crystal & space group & system & functional & remark & result \\
\hline
low quartz (SiO2) & - & vacancy–H defect pair (V_{O}–H_{i}), spin magnetic moments of 0 and 1 μB in charge states +1 and 0, respectively & DFT (r2SCAN) & one charge is never the lowest (negative U) & generalised configuration coordinate offset ΔQ between the +1 and 0 charge states 9.18 amu^½ Å; maximum atomic displacement between charge states +1 and 0 0.81 Å \\
o-HfO2 & Pca21 & In substitutional on Hf (In_{Hf}), spin magnetic moments of 0 and 1 μB in charge states -1 and -2, respectively & hybrid DFT (HSE06) & one charge is never the lowest (negative U) & generalised configuration coordinate offset ΔQ between the -1 and -2 charge states 2.16 amu^½ Å; maximum atomic displacement between charge states -1 and -2 0.24 Å \\
4H-SiC & - & As–H defect pair (As_{Si}–H_{i}), k-type Si site, M = 1 μB (q = +1), M = 0 μB (q = 0), metastable structure at q = +1 & DD-r2SCAN & one charge is never the lowest (negative U) & generalised configuration coordinate offset ΔQ between the +1 and 0 charge states 1.02 amu^½ Å; maximum atomic displacement between charge states +1 and 0 0.17 Å \\